With r²SCAN, we obtain for monoclinic Ca₂PtIrO₆ (space group C2/m) a magnitude of m_s(Ir) with SOC of 0.41 Bohr magnetons. Calculations on orthorhombic Gd₂Au (space group Pnma) with r²SCAN yield a magnitude of m_s(Gd) with SOC of 7.17 Bohr magnetons. With r²SCAN, we obtain for tetragonal Ni₄PdPt₄ (space group I4/mmm) a magnitude of m_s(Ni) with SOC of 0.98 Bohr magnetons, a magnitude of m_s(Pd) with SOC of 0.14 Bohr magnetons, a magnitude of m_s(Pt) with SOC of 0.21 Bohr magnetons and a total spin magnetic moment with spin-orbit coupling of 4.57 μB per formula unit. With r²SCAN, we obtain for tetragonal YbHf₂Ir₃ (space group P4/mmm) a magnitude of m_s(Yb) with SOC of 0.21 Bohr magnetons. With r²SCAN, we obtain for tetragonal CoIr₈ (space group I4/mmm) a magnitude of m_s(Co) with SOC of 1.88 Bohr magnetons. Calculations on orthorhombic YCrSb₃ (space group Pbcm) with r²SCAN yield a magnitude of m_s(Cr) with SOC of 3.15 Bohr magnetons. Calculations on InSnVF6 (space group P1) with r2SCAN+U+rVV10 yield a magnitude of m_s(V) with SOC of 1.50 Bohr magnetons and a total spin magnetic moment with spin-orbit coupling of 2.00 μB per formula unit. Calculations on orthorhombic BaSrCu₃CmO₇ (space group Pmm2) with r²SCAN yield a magnitude of the Cm spin magnetic moment with spin-orbit coupling of 6.12 Bohr magnetons. Calculations on MnRhSb (space group F-43m) with r²SCAN yield a magnitude of m_s(Mn) with SOC of 3.94 Bohr magnetons and a total spin magnetic moment with spin-orbit coupling of 3.69 μB per formula unit. Calculations on La3PuO8 (space group Cmcm) with r²SCAN yield a magnitude of m_s(Pu) with SOC of 1.05 Bohr magnetons. Calculations on monoclinic NpSbSe₄ (space group C2/m) with r2SCAN+rVV10 yield a magnitude of m_s(Np) with SOC of 2.83 Bohr magnetons. Calculations on orthorhombic NiPt (space group Pmmn) with r²SCAN yield a magnitude of m_s(Ni) with SOC of 0.95 Bohr magnetons, a magnitude of m_s(Pt) with SOC of 0.36 Bohr magnetons and a total spin magnetic moment with spin-orbit coupling of 1.22 μB per formula unit. Calculations on orthorhombic FeIr₃ (space group Cmmm) with r²SCAN yield a magnitude of m_s(Fe) with SOC of 3.25 Bohr magnetons. With r²SCAN, we obtain for Am2(CN2)Cl2 (space group C2/m) a magnitude of m_s(Am) with SOC of 6.11 Bohr magnetons and a total spin magnetic moment with spin-orbit coupling of 13.73 μB per formula unit. Calculations on orthorhombic RbPdU₂S₄ (space group Cmcm) with r²SCAN yield a magnitude of m_s(U) with SOC of 2.14 Bohr magnetons and a total spin magnetic moment with spin-orbit coupling of 4.77 μB per formula unit. Calculations on trigonal TlSnVCl₆ (space group P312) with r2SCAN+U+rVV10 yield a magnitude of m_s(V) with SOC of 1.80 Bohr magnetons and a total spin magnetic moment with spin-orbit coupling of 2.00 μB per formula unit. Calculations on monoclinic Sc₆BTe₅ (space group C2/m) with r²SCAN yield a magnitude of m_s(Sc) with SOC of 0.19 Bohr magnetons. Calculations on monoclinic TlBa₂RuO₆ (space group C2/m) with r²SCAN yield a magnitude of m_s(Ru) with SOC of 1.57 Bohr magnetons. With r²SCAN, we obtain for triclinic Yb₃AuO₆ (space group P1̄) a magnitude of m_s(Yb) with SOC of 0.84 Bohr magnetons. Calculations on NiOTe (space group P4/nmm) with r²SCAN yield a magnitude of m_s(Ni) with SOC of 1.37 Bohr magnetons. With r²SCAN, we obtain for monoclinic Rb₃AcF₇ (space group Cm) a magnitude of m_s(F) with SOC of 0.12 Bohr magnetons and a total spin magnetic moment with spin-orbit coupling of 0.96 μB per formula unit. With r2SCAN+U, we obtain for Cs4PuF10 (space group C2/m) a magnitude of m_s(Pu) with SOC of 2.63 Bohr magnetons and a total spin magnetic moment with spin-orbit coupling of 3.87 μB per formula unit. Calculations on trigonal KNaPaF₆ (space group P3̄) with r²SCAN yield a magnitude of m_s(Pa) with SOC of 0.75 Bohr magnetons. With r²SCAN, we obtain for rhombohedral AgMg₂PuO₆ (space group R3) a magnitude of m_s(Pu) with SOC of 1.14 Bohr magnetons. With r2SCAN+rVV10, we obtain for tetragonal RbPu₂Br₅ (space group I4/mcm) a magnitude of m_s(Pu) with SOC of 5.31 Bohr magnetons and a total spin magnetic moment with spin-orbit coupling of 11.73 μB per formula unit. Calculations on monoclinic Os₂OCl₈ (space group C2/m) with r2SCAN+rVV10 yield a magnitude of m_s(Os) with SOC of 0.82 Bohr magnetons. With r2SCAN+U, we obtain for monoclinic Sr₂UNpO₆ (space group P2₁/c) a magnitude of m_s(U) with SOC of 1.57 Bohr magnetons, a magnitude of m_s(Np) with SOC of 2.49 Bohr magnetons and a total spin magnetic moment with spin-orbit coupling of 4.78 μB per formula unit. Calculations on monoclinic WP₄O₁₂ (space group C2/m) with r2SCAN+U yield a magnitude of m_s(W) with SOC of 0.92 Bohr magnetons. Calculations on monoclinic Ac₂Cu₂O₅ (space group C2/m) with r2SCAN+U yield a magnitude of m_s(Cu) with SOC of 0.54 Bohr magnetons. With r²SCAN, we obtain for tetragonal CoCuSb (space group P4/nmm) a magnitude of m_s(Co) with SOC of 1.55 Bohr magnetons and a total spin magnetic moment with spin-orbit coupling of 1.42 μB per formula unit. Calculations on Ta4VS8 (space group P63/mmc) with r²SCAN yield a magnitude of m_s(V) with SOC of 1.83 Bohr magnetons. With r²SCAN, we obtain for Ti2FeIr2CuGa2 (space group P-4m2) a magnitude of m_s(Fe) with SOC of 2.25 Bohr magnetons.